compound, functional, remark, Φ_Bn [eV], Φ_Bp [eV]
film of TiAl (110) on Pb2ZrTiO6 (110) [perovskite (100)], r²SCAN+rVV10 with HSE06 band edges, this method failed a lab check: a barrier's change between two metals on one substrate, -0.09, 3.20